Computed values

Y2RhIr (space group P4/mmm)
functional: r2SCAN
E_f: -0.88 eV per atom

triclinic C12H13CsO9 (space group #2)
functional: r²SCAN+rVV10
E_f: -0.68 eV per atom